crystal; space group; system; theory; remark; result
Al2 Hf1 Ta1; Cmmm; -; PBEsol; -; "average DOS within approximately ±0.2 eV of the Fermi level 0.556 states/eV per atom; mean Fermi velocity ⟨v_F⟩ 5.059 10⁵ m/s; Hill-averaged shear modulus G_H 70.07 GPa; Young's modulus (Voigt–Reuss–Hill average) 180.1 GPa; intraband plasma frequency ω_p (isotropic average) 5.642 eV; (ρλ)_avg over directions 9.802 10⁻¹⁶ Ω m²"
Cu2 Hf1 Zr1; P4mm; -; HSE06; -; cell volume per atom 17 Å³/atom
Fr2 Rb6 Se1 Te3; Fmm2; -; SCAN; -; theoretical E_g 1.9 eV
Al2Ga2TiO8; C2/m; -; PBEsol; -; K_0 171 GPa
Ge7C; Amm2; +1.6% biaxial strain in the (001) plane, other dimensions held; HSE12; -; theoretical E_g 0.0 eV
Hf2Ir2BiSb; P-4m2; -; PET-OMAD-S (machine-learned potential); -; K_0 154 GPa
Al3 Nb1 Rh1 Ru3; Amm2; -; HSE06; doubtful: it includes the strain energy of another functional's geometry; E_f -1.0 eV atom⁻¹
As1 In5 N1 P3; Imm2; -; PBEsol; -; theoretical E_g 0.0 eV
K2 P1 Rb1; Fm3̄m; -; PBEsol; -; average electron effective mass 0.15 m_e
C1 Si11; Pmm2; -; HSE06; -; theoretical lowest direct band-gap energy E_dir 0.390 eV
Al3BP4; Amm2; -; HSE06; -; theoretical E_g 1.6 eV
In1 Lu1 Sc1 Zn1; I4/mmm; -3% biaxial strain in the (110) plane; r²SCAN; -; "length of lattice vector a 4.952 Å; cell parameter along the c axis 13.76 Å; D_calc 7.897 g/cc; average nearest-neighbor distance ⟨d_NN⟩ 2.970 Å; shortest In–X distance (X in the first shell) 3.070 Å; longest In–neighbour distance in the first coordination sphere 3.624 Å"